Calculated properties

At the r²SCAN level, Ag8Zn2In (C2/m) shows an interband ε2 (3 eV) of 5.9 and an interband ε2 (5 eV) of 3.2.